Relaxed structures from a DFT study of the etch step (*GeH)(*Si)2Si(OH) + HBr(g) → (*Si)2SiBr(OH) + *GeH2 (HBr breaking the Si-Ge dimer bond) on Si0.5Ge0.5(100), with OH on each dimer's Si and H on its Ge, on alternate sides of the row

They can include metastable forms and reference structures, such as a clean host or a free molecule. Learned potentials proposed many of the starting structures, and made any amorphous part.

A slab (BrGe28H25O4Si28), relaxed in r2SCAN+rVV10 with the first 32 atoms held:
86
Lattice="11.0667 0 0 0 11.0667 0 0 0 25" pbc="T T F"
H 3.598 0.842 6.015
H 9.121 0.841 6.005
H 4.704 1.916 6.021
H 10.257 1.954 6.036
H 0.807 3.582 6.037
H 6.372 3.599 6.016
H 1.93 4.685 6.029
H 7.483 4.721 6.046
H 9.133 6.326 6.044
H 3.584 6.371 6
H 4.724 7.489 6.036
H 10.237 7.505 6.044
H 0.831 9.102 6.049
H 6.342 9.119 6.042
H 1.928 10.234 6.016
H 7.467 10.225 6.018
Ge 2.767 0 6.959
Ge 8.3 0 6.959
Si 0 2.767 6.959
Ge 5.533 2.767 6.959
Ge 2.767 5.533 6.959
Si 8.3 5.533 6.959
Si 0 8.3 6.959
Si 5.533 8.3 6.959
Si 1.383 1.383 8.343
Ge 6.917 1.383 8.343
Si 4.15 4.15 8.343
Ge 9.683 4.15 8.343
Si 1.383 6.917 8.343
Si 6.917 6.917 8.343
Ge 4.15 9.683 8.343
Ge 9.683 9.683 8.343
Si 2.73 2.784 9.675
Si 0.043 5.529 9.7
Ge 5.533 5.533 9.722
Ge 2.758 8.273 9.745
Si 8.282 8.296 9.686
Si 5.531 11.057 9.712
Ge 11.063 0.047 9.765
Ge 8.332 2.742 9.786
Ge 4.093 1.356 11.035
Ge 9.696 6.928 11.033
Si 1.359 4.12 11.084
Si 6.933 4.163 11.061
Si 1.398 9.701 11.059
Ge 6.915 9.676 11.11
Si 9.711 1.4 11.229
Ge 4.162 6.915 11.228
Ge 5.523 2.778 12.371
Si 8.281 5.554 12.358
Ge 0.034 8.368 12.444
Si 2.726 11.011 12.434
Si 0.036 2.793 12.549
Ge 2.699 5.452 12.569
Si 5.581 8.333 12.584
Ge 8.3 11.065 12.602
Si 1.437 1.342 13.832
Ge 9.624 4.238 13.847
Si 6.98 6.856 13.825
Si 4.141 9.74 13.847
Ge 6.815 1.439 13.935
Ge 4.207 4.09 13.937
Ge 1.303 6.921 13.945
Si 9.708 9.626 13.913
Si 10.947 0.134 15.13
Si 4.999 0.442 15.14
Ge 7.745 3.345 15.138
Si 6.052 5.094 15.106
H 4.179 6.931 15.132
Ge 8.779 7.781 15.131
Ge 3.261 2.19 15.154
Si 10.508 6.03 15.158
Ge 3.093 8.036 15.154
O 9.807 1.16 15.74
H 10.104 1.847 16.346
H 2.832 2.544 16.588
H 8.1 3.067 16.609
H 8.352 8.149 16.56
H 2.871 8.31 16.636
O 5.791 5.441 16.706
O 10.834 5.465 16.683
O 5.376 10.943 16.65
H 5.185 6.167 16.882
Br 0.907 10.339 16.943
H 5.844 0.475 17.238
H 11.063 6.117 17.35
